First-principles data

tetragonal ordered Ta₀.₇₅Nb₀.₂₅ [P4/mmm, tetragonal], neutral Ta monovacancy (next to 8 Ta), tantalum-rich, 32 atoms/cell / PBEsol / formation energy 3.10 eV
rhombohedral Au₃Al₂ [R3̄m, rhombohedral], (0001) face, 10.3 Å thick layer / r2SCAN+D4 / density of states within about 0.2 eV of the Fermi level 0.260 states/eV per atom
orthorhombic ordered Cd₀.₅Zn₀.₅S₀.₅Se₀.₅ [Pmm2, orthorhombic], B replacing Zn (site 2 of 3), site fraction 1/6 / r2SCAN+D4 / substitution energy 3.40 eV
Pd2P [P31m], neutral P vacancy (site 2 of 2), 27-atom cell / PBEsol / mean outward shift of the defect site's first shell of neighbours 0.027 Å / largest shift of a host atom 0.352 Å